1. intermetallic NbCoNi₆ (C2/m): r²SCAN + SOC orbital moments (spins along [1 0 −0.40], Nb) -0.004 μB, orbital moments (spins along [1 0 −0.40], Co) 0.095 μB
2. niobium chromium gallium carbide (NbCr₃Ga₂C₂) (P3m1): r²SCAN + SOC orbital moments (spins along c, Nb) -0.007 μB, orbital moments (spins along a, Nb) -0.011 μB
3. hafnium zirconium manganese antimonide (Hf₃Zr₃MnSb₂) (P-62m): r²SCAN + SOC orbital moments (spins along c, Zr) -0.011 μB, orbital moments (spins along c, Mn) -0.005 μB, orbital moments (spins along [210], Hf) -0.006 μB, orbital moments (spins along [210], Zr) -0.007 μB, orbital moments (spins along [210], Mn) -0.009 μB
4. yttrium cobalt silicide (Y₂Co₃Si) (R-3m): r²SCAN + SOC orbital moments (spins along c, Y) -0.008 μB, orbital moments (spins along c, Si) -0.003 μB, orbital moments (spins along a, Y) -0.013 μB, orbital moments (spins along a, Si) -0.002 μB